Computed values

formula, space group, case, theory, remark, result
monoclinic ZrO2, P21/c, "C on O's site next to Ga on Zr's site, charge +2, spin 1/2, on the O site with 3 Zr at a mean 2.09 Å, about C1 symmetry, nucleus: O with 1 C at 1.34 Å and 2 Zr at 2.18 to 2.22 Å, 1.34 Å from the atom with the most spin", DD-PBE0 on HSE06 geometries, -, isotropic ¹⁷O hyperfine coupling a -6.34 MHz; axial ¹⁷O hyperfine coupling b (A∥ = a + 2b) -14.1 MHz; quadrupole coupling eQVzz/h of ¹⁷O -6.91 MHz; net spin on the atom (in its Voronoi cell) 0.086 electrons
the aqueous cleavage of the In-O bond of [In(OH)3-OSi(OH)3]⁻ (a cluster model of a silicate of In) by HF with H3O⁺, -, "3 further explicit waters, etchant at 1 mol/L, its parts already together, a path on which the metal first binds the new group", ωB97M-V/C-PCM//B3LYP-D4, "this method missed its lab check; includes the metal's uptake of water; the metal may hold too few waters; forms with a further bridge, which can be much lower, were left out", "Gibbs energy of the reactant complex relative to the separated reactants (25 °C) -124.3 kJ/mol; Gibbs energy of the first transition state relative to the separated reactants (In-F forms, 25 °C) -97.6 kJ/mol"
amorphous InZnO_x (In/Zn = 1/2), -, "O atom (of a hydroxyl; neighbours Zn at 2.00 Å (which has 4 O), Zn at 2.03 Å (4 O), Zn at 2.13 Å (4 O); H at 0.970 Å; 0.97 Å from the defect) at interstitial H (charge -1; as a hydroxyl; nearest metals Zn at 2.3 Å, In at 2.4 Å, Zn at 2.5 Å, Zn at 2.6 Å and In at 3.1 Å)", LAK on r2SCAN geometries, "such values missed their lab check; a learned potential made the glass; it may ionize in a larger cell; metals trap two of the electrons, and in HSE06 such forms are almost never as stable as charge +1; includes a lasting rearrangement of the glass", quadrupole coupling C_Q of ¹⁷O -6.64 MHz; field-gradient asymmetry η 0.31
alpha-Al2O3, R-3c, "Ga on Al's site next to Y on Al's site, charge +1, spin 1/2, about C1 symmetry, nucleus: Al with 6 O at 1.80 to 2.02 Å, 2.0 Å from the atom with the most spin", HSE06, the isotropic part lacks core polarization, principal ²⁷Al hyperfine value (smallest in size) -9.94 MHz; principal ²⁷Al hyperfine value (middle in size) -11.8 MHz; principal ²⁷Al hyperfine value (largest in size) -12.3 MHz
β-Si3N4(0001) with 6.0 NH2 and 6.0 NH per nm², -, "reaction N-H* + Al2Me6 → N-Al2Me5* + CH4 (first ligand exchange), 1.50 nm² cell", RPBE//r2SCAN+rVV10, r2SCAN+rVV10 missed its lab check on barriers; a lower path may exist, activation barrier (from the adsorbed state) 1.25 eV; transition-state energy (relative to the separated reactants) 1.26 eV; reverse barrier (from the adsorbed products) 1.34 eV
hexagonal molybdenum monophosphide (MoP), "P-6m2, hexagonal", "carbon trapped by the phosphorus vacancy, C next to 6 Mo, including the vacancy's formation, C taken from CH4 with release of H2, removed P referred to the pure element", r²SCAN, not checked against measurements, solution energy (without zero-point energy) 3.68 eV; solution energy (with zero-point energy) 3.09 eV
Ir(acac)3 adsorbed on Ir(211) precovered with 4.4 Al per nm², -, "1.82 nm² cell, acac: acetylacetonate", rev-vdW-DF2, -, longest C-O bond length within the adsorbate 1.45 Å
HfO2, Pca21, "Ti on Hf's site, charge +2, spin 1, about C1 symmetry, nucleus: Hf with 7 O at 2.02 to 2.28 Å, 2.28 Å from the atom with the most spin", PBEsol on HSE06 geometries, "hardly checked against measurements for such a metal; a lower, rearranged state exists; the electron may be partly the host's own; the isotropic part lacks core polarization", isotropic ¹⁷⁷Hf hyperfine coupling a -5.80 MHz; axial ¹⁷⁷Hf hyperfine coupling b (A∥ = a + 2b) -0.17 MHz
diamond cubic elemental silicon, -, "Sn_Si-C_i pair, net spin 1 μB at charge +1 and 0 μB at charge 0", HISS, such values missed their lab check, vertical emission energy if radiative (electron capture at charge +1) 0.78 eV; vertical photoionization energy (electron release from charge 0) 1.05 eV; vertical emission energy if radiative (hole capture at charge 0) 0.37 eV; vertical photoionization energy (hole release from charge +1) 0.64 eV
zinc-blende gallium monoarsenide, -, "Mo_i center, net spin 2 μB at charge +2 and 1 μB at charge +1", r²SCAN, such values missed their lab check, emission width at 0 K (electron capture at charge +2) 0.11 eV
amorphous GaZnO_x (Ga/Zn = 1/2), -, "O atom (neighbours Ga at 1.88 Å (which has 4 O), Zn at 2.01 Å (3 O), Zn at 2.06 Å (4 O), Zn at 2.10 Å (4 O); 2.31 Å from the defect) at an O vacancy holding one H (charge 0; as H on metal; the missing O was bonded to 2 Ga and 1 Zn; nearest metals Zn at 1.6 Å, Ga at 2.0 Å, Ga at 2.6 Å, Ga at 3.2 Å and Zn at 3.2 Å)", r²SCAN, a learned potential made the glass; it may ionize in a larger cell; this form is never the stable one in HSE06, net s spin on the atom (in its PAW sphere) 0.008 electrons; net p spin on the atom (in its PAW sphere) 0.065 electrons
ZnTe (F-43m) with N replacing 1.56% of the Te atoms (2.8×10²⁰ cm⁻³), -, "periodic array of neutral dopants, at the undoped r2SCAN+rVV10 lattice, no spin-orbit coupling", LAK on r2SCAN geometries, not checked against measurements, shift of the valence band edge on doping (aligned at the host's cores) -0.002 eV; spectral weight kept by the valence band edge 97 %; share of the valence band edge on N 0.8 %
Si-H bond breaking by aqueous HF2⁻ etchant on silicon (Si(SiH3)3-H cluster model), -, "4 further explicit waters, etchant at 1 mol/L, associative path", ωB97M-V/C-PCM//B3LYP-D4, this method missed its lab check, "Gibbs energy barrier at 25 °C (largest rise from the reactants or any minimum reached first) 99.7 kJ/mol; log10 of the Eyring rate per bond in s⁻¹ (25 °C, 1 mol/L of etchant) -4.7"
a regular Si-Si bond with added O near the interface of SiO2 on Si(001) (model 2), -, 1.9 Å into the Si from interface 1, HISS, one site in one model; not checked against measurements, "passivation reaction energy (negative if exothermic) exchanging atoms with O2 molecules (Fermi level at mid-gap of Si) -4.90 eV; passivation reaction energy (negative if exothermic) from H2O, releasing H2 (Fermi level at mid-gap of Si) -2.14 eV"
reaction Rh(EtCp)(CO)2* → Rh(EtCp)(CO)* + CO* on Rh(111) precovered with 7.6 CO per nm², -, 1.57 nm² cell, harmonic transition-state theory on r2SCAN+rVV10//rev-vdW-DF2, "the same calculation in rev-vdW-DF2 missed its lab check on clean surfaces' barriers; the slab's lower magnetic state isn't used; may be too fast, as any rise to the separated fragments isn't counted", log10 of the forward rate constant in s⁻¹ (200 °C) 12.4; log10 of the forward rate constant in s⁻¹ (300 °C) 12.4; log10 of the forward rate constant in s⁻¹ (400 °C) 12.5
"HO2⁻ oxidation of the Si-Si bond in SiH3-SiH3, a cluster model of silicon, in water", -, "no further explicit waters, etchant at 1 mol/L, multistep oxidation", B3LYP-D4/C-PCM, this method missed its lab check; with so few waters the barrier may be far off, Gibbs energy rise at 25 °C (between the two points that set ωB97M-V's barrier) 29.9 kJ/mol
HfN, Fm-3m, "randomly placed F atoms on N sites, 2.9 per 100 lattice sites, or 6% of the N sites", GGA-PBEsol, -, shortest distance from F to the nearest F 2.17 Å; shortest distance from F to the nearest N 2.37 Å; shortest distance from F to the nearest Hf 2.02 Å; shortest distance from N to the nearest N 3.06 Å; shortest distance from N to the nearest Hf 2.07 Å; shortest distance from Hf to the nearest Hf 2.92 Å
wurtzite aluminium nitride, "P63mc, hexagonal", "Mg_i center, neutral, 1e20 defects/cm³", HSE06 (partly with r2SCAN force constants) + T-matrix and Boltzmann transport, the same calculation in r2SCAN missed its lab check, mean phonon-defect scattering rate (2 THz) 1.2 ns⁻¹; mean phonon-defect scattering rate (3 THz) 10 ns⁻¹; mean phonon-defect scattering rate (4 THz) 140 ns⁻¹; mean phonon-defect scattering rate (6 THz) 240 ns⁻¹; mean phonon-defect scattering rate (8 THz) 210 ns⁻¹; mean phonon-defect scattering rate (12 THz) 240 ns⁻¹
amorphous InZnO_x (In/Zn = 2/1), -, "In atom (bonded to 5 O; 3.99 Å from the defect) at an O vacancy (charge +2; the missing O was bonded to 3 In and 1 Zn; nearest metals In at 2.3 Å, In at 2.5 Å, In at 2.6 Å, In at 2.8 Å and Zn at 2.9 Å)", r²SCAN, "not checked against measurements; a learned potential made the glass; includes a lasting rearrangement of the glass; without the cell's charged background, about 0.2 eV higher per unit of positive charge; with the core hole its sign may differ", initial-state In 1s binding-energy shift (relative to its element's mean in the defect-free film) 0.45 eV; initial-state In 1s binding-energy shift (relative to the same atom without the defect) -0.04 eV
BAs (F-43m) with Si replacing 1.56% of the B atoms (5.7×10²⁰ cm⁻³), -, "periodic array of neutral dopants, at the undoped r2SCAN lattice", r²SCAN, not checked against measurements, mean linear lattice strain if the cell were freed 0.249 %; linear lattice strain per dopant density 4.36 Å³; calculated change in the band gap from the dopants' lattice strain alone 0.008 eV
the reaction Mo(HCl)(NH2)Cl4* → Mo(NH2)Cl4* + HCl* on Mo/N-terminated β-Mo2N(001), -, -, r2SCAN+rVV10//rev-vdW-DF2, this method puts whole depositions too far uphill; may include the slab's own magnetism, reaction energy (each species adsorbed separately) -2.00 eV
(101)-oriented alpha-cristobalite SiO2 with 4.9 Q3 Si-OH surface sites per nm², -, "band of the antisymmetric B-O stretch of OH bonded to B (one mode per cell) at the reacting site before the step B-O-H* + Hf(NMe2)4 → B-O-Hf(NMe2)3* + HNMe2 (earlier: BCl3 binds at O-H and loses Cl as HCl, then H2O replaces the grafted group's Cl with OH, releasing HCl (twice)), 1.6 nm² cell", GGA-PBEsol, not checked against measurements, "infrared intensity (per cell, field normal to the surface) 9.1 km/mol"
amorphous InZnO_x (In/Zn = 1/1), -, H on metal at an O vacancy holding two H (charge 0), HSE06 on r2SCAN geometries, "such values missed their lab check, which had only other elements; a learned potential made the glass; some sites aren't minima in HSE06; some sites include a lasting rearrangement of the glass", size of the quadrupole coupling C_Q of ²H (mean over the 3 sites where it's bonded to 1 In and 1 Zn) 0.068 MHz
cubic diamond (carbon), -, "Si_C-C_i pair, charge +1, spin 1/2, about Cs symmetry, nucleus: C with 3 C at 1.30 to 1.44 Å, part of the defect and with the most spin", DD-PBE0 on HSE06 geometries, -, isotropic ¹³C hyperfine coupling a 141 MHz; axial ¹³C hyperfine coupling b (A∥ = a + 2b) 68.2 MHz; net spin on the atom (in its Voronoi cell) 0.578 electrons